DFT results

When Nb$_{2}$AlC (space group R$\bar{3}$m) is calculated with r2SCAN+D3(BJ), the mean density of states in a window of roughly ±0.2 eV centred on E$_{F}$ is 0.555 states/eV per atom and the average electron speed at the Fermi level is 4.254 10⁵ m/s.
When AgInSeTe (space group I2$_{1}$2$_{1}$2$_{1}$) is calculated with r2SCAN, the computed lowest direct band-gap energy E$_{dir}$ is 0.444 eV.
When InGeAlTe$_{3}$ (space group P3m1) is calculated with PBEsol, the minimum optical phonon frequency ω$_{min}$ at the Γ point (imaginary modes negative) is 57.19 1/cm, the ρ$_{ab}$ (phonon-limited, 300 K) is 76.68 uOhm cm, the c-axis electron-phonon resistivity at 300 K is 53.93 uOhm cm, the EPC constant λ is 0.510 and the electronic mean free path at T = 300 K is 6.208 nm.
We ran LDA on Hg8S6TeSe (space group Pm) and found that its computed band-gap energy is 0.0 eV.